Benchmark for siderotil (FeSO4·5H2O)

Density: calculated: r2SCAN+rVV10 2.28 g/cm³ | measured: 2.212 g/cm³ (siderotil, calculated from X-ray cell, X-ray density); 2.2 g/cm³ (triclinic); 2.15 g/cm³ (siderotil)